Calculated properties

Q: What does vdW-DF2 give for AsH3 on clean Cu(100) (non-dissociative adsorption, θ = 0.99 nm⁻²)?
A: The shortest adsorbate–surface As–Cu distance is 2.59 angstrom.